Calculated properties

two-step thermal ALD of TiSi$_2$ (TiCl$_4$ → Si$_3$H$_8$) on the Si-terminated (021) face of C49-TiSi$_2$ (axis convention a < c < b), doses: 10 Pa for 2 s then 100 Pa for 10 s, with 5 s purges; a mean-field microkinetic model on RPBE//rev-vdW-DF2 (worse than guessing on published processes) (remark: this model missed its lab check; some by-products' volatility is assumed; no growth of TiSi2; that may be false, as this functional puts deposition too far uphill); net growth per cycle (GPC) of Si at 100 °C 0.00 atoms/nm²; net growth per cycle (GPC) of Ti at 100 °C 0.00 atoms/nm²; net growth per cycle (GPC) of Si at 200 °C 0.00 atoms/nm²; net growth per cycle (GPC) of Ti at 200 °C 0.00 atoms/nm²; net growth per cycle (GPC) of Si at 300 °C 0.00 atoms/nm²; net growth per cycle (GPC) of Ti at 300 °C 0.00 atoms/nm²
thermal ALD of WSi2 on Si-terminated tetragonal WSi2(112) from WBr5, then SiH2I2, doses: 10 Pa for 2 s then 100 Pa for 10 s, with 5 s purges; a mean-field microkinetic model on optB88-vdW//rev-vdW-DF2 (worse than guessing on published processes) (remark: this model missed its lab check; growth from the precursor alone may be false; some by-products' volatility is assumed; saturation is unsure, as dense layers rebuild the surface; no growth of WSi2; that may be false, as this functional puts deposition too far uphill; not yet steady); net growth per cycle (GPC) of Si at 100 °C 0.0076 atoms/nm²; net growth per cycle (GPC) of W at 100 °C 0.00 atoms/nm²
thermal ALD of TaSi$_2$ on Si-terminated TaSi$_2$(10$\bar{1}$2) using TaF$_5$ and then SiH$_2$Cl$_2$, doses: 10 Pa for 2 s then 100 Pa for 10 s, with 5 s purges; a mean-field microkinetic model on r2SCAN+rVV10//rev-vdW-DF2 (worse than guessing on published processes) (remark: this model missed its lab check; some by-products' volatility is assumed; saturation is unsure, as dense layers rebuild the surface; no growth of TaSi2; that may be false, as this functional puts deposition too far uphill; not yet steady); net growth per cycle (GPC) of Si at 100 °C 0.00 atoms/nm²; net growth per cycle (GPC) of Ta at 100 °C 0.00 atoms/nm²